Simulation summary

amorphous HfO2 with 6.7×10¹⁴ OH/cm², tetrakis(dimethylamido)hafnium adsorbed on a full inhibitor layer of pinacolborane (bound by HBpin + H* → BC6H12O2* + H2; 3.3 per nm²), lateral cell area: 1.19 nm² / r2SCAN+rVV10 (remark: one patch of a glass that a learned potential made) / smallest adsorbate–inhibitor H–H separation: 2.24 Å / height of the precursor Hf atom above the topmost heavy atom of the undisturbed layer: 2.0 Å / net molecular charge in the adsorbed state (Bader partitioning): 0.00 e